Crystal & Symmetry & System & Theory & Remark & Three-axis average of the transverse orbital MR at a field-mean free path product of 100 T nm [%] & Three-axis average of the transverse orbital MR at a field-mean free path product of 1000 T nm [%] & Orbital contribution to the longitudinal magnetoresistance at Bλ = 100 T nm, averaged over x, y and z [%] & Orbital contribution to the longitudinal magnetoresistance at Bλ = 1000 T nm, averaged over x, y and z [%] \\
\hline
LaRhIn$_{5}$ & P4/mmm & after r2SCAN structural relaxation & LAK + Boltzmann transport with a constant mean free path & not checked against measurements & 1.9 & 39 & 0.68 & 10 \\
La$_{2}$Zn$_{5}$Sn & Cmcm & at the r2SCAN equilibrium geometry, lattice constants ordered a < c < b & r²SCAN + SOC + Boltzmann transport with a constant mean free path & not checked against measurements & 3.7 & 84 & 1.5 & 30 \\
Y$_{3}$GaC & Pm$\bar{3}$m & after r2SCAN structural relaxation & PBEsol + Boltzmann transport with a constant mean free path & not checked against measurements; its Fermi surface is small, so slight doping could change this greatly & 7.0 & 160 & 0.64 & 3.5 \\
Y$_{2}$Au$_{2}$In & P4/mbm & after r2SCAN structural relaxation & r²SCAN + Boltzmann transport with a constant mean free path & not checked against measurements & 3.1 & 57 & 1.9 & 20 \\
RbCu$_{4}$Se$_{3}$ & P4/mmm & after r2SCAN structural relaxation & LAK + Boltzmann transport with a constant mean free path & not checked against measurements & 0.75 & 32 & 0.22 & 3.0 \\
monoclinic PdBi$_{2}$ & - & r2SCAN-relaxed structure, b < c < a & r²SCAN + SOC + Boltzmann transport with a constant mean free path & not checked against measurements & 1.7 & 47 & 0.85 & 27 \\
Pt$_{5}$TlAs & P4/mmm & after r2SCAN structural relaxation & r²SCAN + Boltzmann transport with a constant mean free path & not checked against measurements & 1.5 & 46 & 0.37 & 10 \\
LaAu & Pnma & r2SCAN structure, axes b < c < a & LAK + Boltzmann transport with a constant mean free path & not checked against measurements & 4.7 & 110 & 2.0 & 28 \\
ZrPdSb & Pnma & geometry optimized at the r²SCAN level, axis convention b < a < c & HSE06 + Boltzmann transport with a constant mean free path & not checked against measurements & 3.1 & 69 & 1.7 & 34 \\
Ta$_{2}$CrB$_{2}$ & P4/mbm & after r2SCAN structural relaxation & LAK + Boltzmann transport with a constant mean free path & not checked against measurements & 2.4 & 74 & 1.1 & 16 \\
BaIn$_{2}$ & Imma & r²SCAN geometry, a < b < c setting & LAK + Boltzmann transport with a constant mean free path & not checked against measurements & 4.5 & 160 & 1.9 & 28 \\
Zr$_{5}$AgSb$_{3}$ & P6$_{3}$/mcm & after r2SCAN structural relaxation & PBEsol + Boltzmann transport with a constant mean free path & not checked against measurements & 3.3 & 70 & 1.4 & 23 \\